Computed values

Crystal & Symmetry & System & Method & Electron affinity χ [eV] & lab value \\
\hline
YScN2 & P4/mmm & (110) surface, 7.0 Å film & PBEsol & 3.13 & - \\
CaF2 & Fm-3m & (111) surface, 15.7 Å film & PBE & 1.40 & - \\
romarchite (SnO) & - & isolated sheet, 2 ML & PBEsol+D3 & 3.49 & SnO (P4/nmm): electron affinity = 3.8 eV (printed film about 4 nm thick, UPS) \\
SrCaO2 & P-6m2 & (11-20) surface, 5.1 Å film & PBEsol & 1.56 & - \\
(11-20) Mg3HgS3Se surface & P3m1 & film thickness 10.3 Å & HSE03 & 3.82 & - \\
Cu2InAlO4 & P-3m1 & (11-20) surface, 7.8 Å film & PBE+U+D3(BJ) & 4.27 & - \\
Ge2SSe & - & sheet & SCAN & 3.36 & - \\
(010) Zn2Hg3SeTe4 surface & Cm & film thickness 9.0 Å & LDA & 4.48 & - \\